the reaction Ru(acac)3* → Ru(CH3C(O)CHC(CH2)O)(acac)2* + H* on Ru(0001) precovered with 5.0 H per nm², 1.59 nm² cell, acac: acetylacetonate by r²SCAN+rVV10//rev-vdW-DF2 (remark: the same calculation in rev-vdW-DF2 missed its lab check on clean surfaces' barriers; the search may have missed a lower arrangement of the layer; any barrier to entering the layer is left out) → E<sub>a</sub>,app (from the gas-phase reactant) -3.48 eV